DFT results

β-B2O3 (Cmc21)
functional: r2SCAN
energy spacing of the two uppermost valence bands: 0.00 eV

NiAs-type CrSb (P6$_{3}$/mmc, #194)
functional: r2SCAN
CIELAB lightness L*: 76
CIELAB a*: -2
CIE 1976 b* coordinate: 2
CIELAB chroma C*: 2

monoclinic V$_{3}$MgO$_{8}$ (C2/c, #15)
functional: r2SCAN+U
stiffness coefficient c$_{46}$: 0.7 GPa

NiRh3Zn2 (Cmmm)
functional: r2SCAN
saturation magnetisation μ_0M_s: 0.36 T
spin polarization P at the Fermi energy: 1 %

Ba8As5Cl (I-4)
functional: r2SCAN+rVV10
n(Cl 3p) per atom summed over filled states: 5.8
DOS-weighted average of E − E$_{VBM}$ over occupied Cl 3p states: -5.13 eV

YPdPt4Al2 (I4/mmm)
functional: r2SCAN
stiffness coefficient c$_{11}$: 267 GPa
stiffness coefficient c$_{12}$: 146 GPa
stiffness coefficient c$_{13}$: 136 GPa
stiffness coefficient c$_{33}$: 264 GPa
stiffness coefficient c$_{44}$: 86.0 GPa
stiffness coefficient c$_{66}$: 86.5 GPa

tetragonal MoNb$_{2}$Hf (P4/mmm, #123)
functional: r2SCAN
CIELAB lightness L*: 81
CIELAB a*: 2
CIE 1976 b* coordinate: 2
CIELAB chroma C*: 3

orthorhombic AgCs$_{2}$I$_{3}$ (Pnma, #62)
functional: r2SCAN+rVV10 shifted to the HSE06 gap
static refractive index n(0): 1.87
high-frequency dielectric constant: 3.49
refractive index at 589 nm: 1.92
long-wavelength birefringence: 0.013
birefringence at a wavelength of 589 nm: 0.019
Abbe number: 22

tetragonal IrMg$_{2}$H$_{5}$ (I4mm, #107)
functional: r2SCAN
SOC-corrected cohesive energy: 3.11 eV per atom

Rb2SnI2Cl2 (I4/mmm)
functional: r2SCAN+rVV10
EFG V$_{zz}$ (Rb): -0.18 ×10²¹ V/m²
Rb quadrupolar asymmetry parameter η$_{Q}$: 0.00
unsigned quadrupole coupling constant (QCC) of Rb: 0.580 MHz
highest pure quadrupole resonance frequency of rubidium: 0.290 MHz
EFG V$_{zz}$ (Sn): -4.76 ×10²¹ V/m²
Sn quadrupolar asymmetry parameter η$_{Q}$: 0.00

rhombohedral Co$_{3}$Zr$_{2}$Ge$_{2}$ (R3m, #160)
functional: r2SCAN
resistivity–mean free path product along the worst axis: 32.2 ×10⁻¹⁶ Ω m²

monoclinic AuSi (C2/m, #12)
functional: r2SCAN
real relative permittivity (n² − k²) at 633 nm: 17
imaginary relative permittivity (2nk) at 633 nm: 27